First-principles data

crystal  symmetry  theory  remark  result
SrMg₂Ga₂N₄  P4/m, no. 83  hybrid DFT (HSE06)  -  theoretical smallest direct band-gap energy Eg,dir 2.87 eV
Be₂Ge₅N₈  Pmn2₁, no. 31  DFT (r2SCAN)  -  average volume per atom 10 Å³ per atom
BeHfO₃  R3̄c, no. 167  r²SCAN, at 300 K with vibrations  -  mean atomic volume at room temperature (r²SCAN, lattice vibrations included) 10.52 Å³ per atom
1T-NbS₂  -  r²SCAN, for the best-conducting or the mean polarisation  above a zero of ε1 at 2.51 eV that is too damped to count  Epl of the lowest plasmon mode (best-conducting or average polarization) 21.74 eV